compound; space group; case; functional; remark; result
TaTiSi; I4/mmm, no. 139; -; PET-OMAD-S (machine-learned potential); -; maximum zone-centre phonon frequency ω_max of the modelled cell 379.2 cm-1
Zn₄MgS₅; I4̄m2, no. 119; -; PBEsol; -; θ_D from elastic constants 347.4 K
Cu₂Cd₂Ca₃As₄; P3̄m1, no. 164; ε_biax = -2.25% in the (112̄0) plane, all other strains zero; PET-MAD-S 1.6+D3(BJ) (machine-learned potential); -; "strain energy E_s 9.791 meV/atom; mean in-plane normal stress in the tension-positive convention -3.494 GPa"
LiTlBr2; Cmcm; -; LDA; -; formation energy per atom -1.35 eV/atom
Zn₇BeS₅Se₃; P3m1, no. 156; -; PBEsol; -; cell volume per atom 19.7 A^3/atom
InIr₂W; P4/mmm, no. 123; -; r2SCAN; -; "density of states N(E) averaged over approximately E_F ± 0.2 eV 0.423 states/eV per atom; average band velocity magnitude at E_F 7.243 10⁵ m/s; Drude plasma energy ħω_p averaged over directions 6.519 eV; basal-plane Drude plasma energy ħω_p 6.415 eV; Drude plasma energy ħω_p along the c axis 6.721 eV; ρ_0λ averaged over transport directions 9.201 10⁻¹⁶ Ω m²"
PbSrO₂; Pmc2₁, no. 26; -; PBEsol; doubtful: it includes the strain energy of another functional's geometry; formation energy per atom -1.94 eV/atom
Hg5S2SeTe2; I-4m2; -; PET-OMat-S+D3(BJ) (machine-learned potential); without LO-TO splitting; maximum zone-center phonon frequency (no LO-TO splitting) 226 cm-1